{"formula": "Zr3Mn3Ge2Si", "case": "film, in (10-10) orientation,, thickness ≈ 11 Å, indices referred to the ordered cell", "xc": "DFT-PBEsol", "net moment [μB per atom]": 0.73}